Formula, Space group, Functional, Magnitude of the V spin magnetic moment with spin-orbit coupling [μB], Total m_s (with SOC) [μB per formula unit]
HfVTe4, No. 10, r2SCAN+rVV10, 1.78, 1.58